DFT results

Task: estimate the PBE+D3(BJ) result for Mo<sub>2</sub>Se<sub>3</sub>Te in P3m1, No. 156 (under biaxial strain of +1.6% in the (0001) plane).
Answer: lowest zone-center optical phonon frequency (negative if imaginary) 30.43 cm^-1

Q: What does MACE-MPA-0 (machine-learned potential) give for BaSrNb<sub>2</sub>O<sub>6</sub> in P4/mmm, No. 123?
A: The lowest zone-center optical phonon frequency (negative if imaginary) is 46.95 cm^-1.

Q: What does PET-OMat-S+D3(BJ) (machine-learned potential) give for rhombohedral LaAlO3 in R-3c (+3% biaxial strain in the (0001) plane, other dimensions held)?
A: The lowest zone-center optical phonon frequency (negative if imaginary) is -25.54 cm^-1.

Q: What does PET-OMat-S (machine-learned potential) give for Hf<sub>3</sub>Ge<sub>3</sub>N<sub>8</sub> in R3, No. 146?
A: The lowest zone-center optical phonon frequency (negative if imaginary) is 71.03 cm^-1.

Task: estimate the PET-MAD-S 1.6 (machine-learned potential) result for In<sub>2</sub>AlP<sub>2</sub>Sb in I-4m2, No. 119 (under biaxial strain of +1.5% in the (001) plane).
Answer: lowest zone-center optical phonon frequency (negative if imaginary) 51.39 cm^-1

Task: estimate the SevenNet-l3i5 (machine-learned potential) result for Ta2W3C2N3 in Pm.
Answer: lowest zone-center optical phonon frequency (negative if imaginary) 54.58 cm^-1

Q: What does PBE+D3(BJ) give for 2H-WSe<sub>2</sub> in P6<sub>3</sub>/mmc, No. 194 (under biaxial strain of +3% in the (0001) plane)?
A: The lowest zone-center optical phonon frequency (negative if imaginary) is 24.40 cm^-1.

Q: What does GFN1-xTB (tight binding) give for HfSi<sub>3</sub>C<sub>4</sub> in P3m1, No. 156?
A: The lowest zone-center optical phonon frequency (negative if imaginary) is 63.96 cm^-1.